DFT-PBEsol run on oxygen vacancy in W(110)/a-HfO₂/W(110) stack, 1.2 Å from the outermost atomic plane of the electrode at interface 1, coordinated by 1 Hf and 3 W, 8.8×10¹³ cm⁻² (remark: one site in one model) finished: number of electrons transferred from the defect to the electrode (Bader) = 0.96